AuInO2 (space group #166) by DFT (r2SCAN) -> calculated band gap 0.28 eV
ZnAl2SiAs4 (space group I-42m) by DFT (r2SCAN) -> calculated band gap 1.64 eV
Au4Sb3 (space group R-3m) by rev-vdW-DF2 -> calculated band gap 0.00 eV
Ca6Ti3Ta5N14 (space group #166) by DFT (r2SCAN) -> calculated band gap 0.00 eV
Sr2Cu7O9 (space group #131) by hybrid DFT (HSE06) -> calculated band gap 2.09 eV
Mg6Cd2SeS7 (space group I4/mmm) by hybrid DFT (HSE06) -> calculated band gap 1.24 eV
LiIn2GaF6 (space group #225) by hybrid DFT (HSE06) -> calculated band gap 3.80 eV
Ba3Cu26O16 (space group #21) by r²SCAN+U -> calculated band gap 1.32 eV
Cs2GeSi (space group #120) by DFT (r2SCAN) -> calculated band gap 1.31 eV
Be4SeO7 (space group #216) by hybrid DFT (HSE06) -> calculated band gap 2.02 eV
K6NaGeVO8 (space group #4) by hybrid DFT (HSE06) -> calculated band gap 4.63 eV
strontium oxyorthosilicate (Sr3SiO5) (space group #130) by DFT (r2SCAN) -> calculated band gap 4.65 eV